Crystal; Space group; Case; Functional; Remark; Result
cassiterite (SnO2); -; substitutional manganese on the tin site (Mn_Sn), net spin moment: 3 μB for charge 0, 4 μB for charge -1; HISS; this method missed its lab check; "ε(0/1-) − Ev 2.53 eV; Ec − ε(0/1-) 1.52 eV"
two Cl-for-S substitutions on adjacent sites of one S plane in free-standing 2H-phase monolayer MoS2; -; -; r2SCAN+rVV10; such values missed their lab check; "ε(0/1-) − Ev 2.08 eV; Ec − ε(0/1-) -0.31 eV; Fermi-level position of the 0/-1 charge-state transition, with the vacuum level as zero -4.08 eV"
monoclinic Ga2O3; -; substitutional beryllium on the gallium site adjacent to substitutional titanium on the gallium site (Be_Ga–Ti_Ga), minimum-energy configuration at every charge state; DD-r2SCAN; "its two charges lie on unlike sites or axes; not checked against measurements"; "ε(1+/0) − Ev 1.47 eV; pressure dependence of the (+1/0) level above EV, d(ET − EV)/dP -8 meV/GPa; pressure coefficient of the depth of the (+1/0) charge transition level below the conduction band edge 53 meV/GPa"
β-Si3N4; -; missing nitrogen atom adjacent to the hydrogen interstitial (v_N–H_i), N site surrounded by 3 Si atoms averaging 1.73 Å away, m_tot(q = 0) = 0 μB, m_tot(q = -1) = 1 μB, q = -1 not in its ground-state configuration; DD-r2SCAN; one charge is never the lowest (negative U); "ε(0/1-) − Ev 5.36 eV; Ec − ε(0/1-) 1.60 eV"
alpha-Al2O3; R-3c; C on O's site next to C on O's site, in its lowest form at each charge; DD-r2SCAN; not checked against measurements; "ε(1+/0) − Ev 5.11 eV; pressure dependence of the (+1/0) level above EV, d(ET − EV)/dP -7 meV/GPa; pressure coefficient of the depth of the (+1/0) charge transition level below the conduction band edge 58 meV/GPa"
MgZn7Se8; F-43m; Pt on Zn's site, an ordered alloy, on the 4b site with 4 Se neighbours at a mean 2.47 Å; DD-RSH-CAM; "spin-orbit coupling matters here, and is left out; less sure for a partly filled d or f shell"; "ε(1+/0) − Ev 0.89 eV; Ec − ε(1+/0) 2.31 eV; ε(0/1-) − Ev 1.97 eV; Ec − ε(0/1-) 1.23 eV"
B3 AlAs; -; substitutional rhenium on the aluminum site (Re_Al); r2SCAN with HSE06 band edges; "spin-orbit coupling matters here, and is left out; less sure for a partly filled d or f shell; a charge may not be stable"; "ε(0/1-) − Ev 2.04 eV; Ec − ε(0/1-) 0.05 eV"
wurtzite ZnO; No. 186; substitutional lithium on the zinc site adjacent to substitutional sodium on the zinc site (Li_Zn–Na_Zn), minimum-energy configuration at every charge state; HSE; "the pair may not be bound; its two charges lie on unlike sites or axes; not checked against measurements"; "ε(1-/2-) − Ev 1.09 eV; pressure dependence of the (-1/-2) level above EV, d(ET − EV)/dP -7 meV/GPa; pressure coefficient of the depth of the (-1/-2) charge transition level below the conduction band edge 23 meV/GPa"
alpha-quartz SiO2; No. 154; substitutional aluminum on the silicon site adjacent to substitutional zirconium on the silicon site (Al_Si–Zr_Si), spin magnetic moments of 2 and 1 μB in charge states +1 and 0, respectively, metastable in charge state +1; HISS; "the same atoms are lower as another defect; this method missed its lab check"; "ε(1+/0) − Ev 0.62 eV; Ec − ε(1+/0) 8.35 eV"
tetragonal Al1 In1 P2; No. 115; substitutional nitrogen on the phosphorus site (N_P); HSE; a charge may not be stable; "ε(0/1-) − Ev 2.23 eV; Ec − ε(0/1-) 0.04 eV"
zircon (ZrSiO4); -; gold interstitial (Au_i); G₀W₀@r2SCAN + r2SCAN relaxation energies; "a lower state may be missing; spin-orbit coupling matters here, and is left out; less sure for a partly filled d or f shell; a charge may not be stable; the carriers may be the host's own; an unsure finite-size correction; the host's gap may be too narrow; not converged with the cell's size; not checked against measurements"; ε(4+/3+) − Ev -0.26 eV
cubic Al3 As4 In1; No. 215; substitutional lanthanum on the indium site (La_In), atomically ordered alloy; r2SCAN with HSE06 band edges + a polaron self-interaction correction; "less sure for a partly filled d or f shell; may be too deep; a charge may not be stable"; "ε(1+/0) − Ev 0.10 eV; Ec − ε(1+/0) 2.05 eV"
cubic Mg1 O1; No. 225; substitutional osmium on the magnesium site (Os_Mg), net spin moment: 3 μB for charge +3, 2 μB for charge +2; HSE; -; "ε(3+/2+) − Ev 1.44 eV; Ec − ε(3+/2+) 5.10 eV"
monoclinic ZrO2; No. 14; substitutional zinc on the zirconium site (Zn_Zr), net spin moment: 1 μB for charge -1, 0 μB for charge -2; HISS; "one charge is never the lowest (negative U); this method missed its lab check"; "ε(1-/2-) − Ev 1.60 eV; Ec − ε(1-/2-) 4.53 eV"
monoclinic HfO2; P21/c; Ti on Hf's site next to interstitial N, net spin 0 μB at charge +1 and 1 μB at charge 0, in a metastable form at charge +1; r²SCAN; "one charge is never the lowest (negative U); this method missed its lab check"; "ε(1+/0) − Ev 1.10 eV; Ec − ε(1+/0) 3.49 eV"
zinc-blende GaP; F-43m; Au on Ga's site; HSE; "spin-orbit coupling matters here, and is left out; may be too deep; less sure for a partly filled d or f shell"; "ε(0/1-) − Ev 0.61 eV; Ec − ε(0/1-) 1.65 eV; ε(1-/2-) − Ev 1.14 eV; Ec − ε(1-/2-) 1.12 eV"